Calculated properties

- freestanding (-101)-oriented monoclinic ZrO2 (P21/c) thin film with a thickness of 10 cation layers, no adsorbates: one-shot HSE06 on r2SCAN+rVV10 orbitals and geometries (remark: not checked against measurements; the k-mesh can miss a band edge) ionisation energy (mean of both faces) 7.39 eV, electron affinity (mean of both faces) 1.93 eV, calculated band gap (counting any surface states) 5.46 eV
- Pca2_1 HfO2 (101) slab in vacuum (8 cation layers), unpassivated film, in-plane lattice biaxially strained by -3%, c is the polar axis, surface names follow its pre-relaxation polarization: HSE06 on r2SCAN+rVV10 geometries (remark: not checked against measurements; the film left that phase as it relaxed, and what it became depends on the search; the k-mesh can miss a band edge) ionisation energy (polarization's positive face) 6.56 eV, ionisation energy (polarization's negative face) 6.55 eV, electron affinity (polarization's positive face) 1.95 eV, electron affinity (polarization's negative face) 1.94 eV, calculated band gap (counting any surface states) 4.61 eV
- a free-standing (101) film of 8 cation layers cut from polar orthorhombic (Pca21) Hf0.5Zr0.5O2, polar axis c, Hf and Zr in alternate planes, with 1 × (Cl⁻ added on the positive face and H⁺ added on the negative face) per 37 Å² cell: HSE06 on r2SCAN+rVV10 geometries (remark: this method missed its lab check; sensitive to the arrangement of H; the k-mesh can miss a band edge) ionisation energy (from the bulk band edge, polarization's positive face) 8.18 eV, ionisation energy (from the bulk band edge, polarization's negative face) 6.72 eV